DFT results

Q: What does harmonic transition-state theory on rev-vdW-DF2 give for the reaction Ru(EtCp)2* → Ru(cyclo[C(CHCH3)CHCHCHCH])(EtCp)* + H* on Ru(10-11) (remark: this method missed its lab check on barriers; an adsorbate's ring lies on the surface, and has nearly left its metal)?
A: The log10 of the backward rate constant in s⁻¹ (300 °C, per site at unit coverages) is -15.4.

Q: What does harmonic transition-state theory on RPBE//rev-vdW-DF2 give for the reaction Ir(EtCp)(cod)* → Ir(cyclo[CCH2CH2CHCHCH2CH2CH])(EtCp)* + H* on Ir(100) (cod: 1,5-cyclooctadiene) (remark: an adsorbate's ring lies on the surface, and has nearly left its metal)?
A: The log10 of the backward rate constant in s⁻¹ (300 °C, per site at unit coverages) is -9.2.

Q: What does harmonic transition-state theory on rev-vdW-DF2 give for the reaction Rh(cyclo[CH2CH2CHCHCH2CHCHCH])(EtCp)* → Rh(EtCp)* + cyclo[CH2CH2CHCHCH2CHCHCH]* on Rh(100) (remark: this method missed its lab check on barriers; close to its periodic image, so may depend on the cell's size; the barrier may be far too high, as the path may not begin at the reactant's lowest pose; the path may not begin at the reactant's pose; DFT didn't follow the whole path; the saddle is mainly another motion than the bond's breaking)?
A: The log10 of the backward rate constant in s⁻¹ (300 °C, per site at unit coverages) is 2.2.